DFT results

We ran r²SCAN+rVV10 on the reaction O-H* + Mo(cht)(CO)3 → O-Mo(CO)3(cht·H)* (Mo(cht)(CO)3 = tricarbonyl(cycloheptatriene)molybdenum) on Co native oxide surface model: wurtzite CoO(0001), 5.7 OH/nm², all bridging (A = 1.40 nm² per cell) and found that its length of the new H-C bond in the product is 1.11 Å and its length of the new Mo-O bond in the product is 1.99 Å.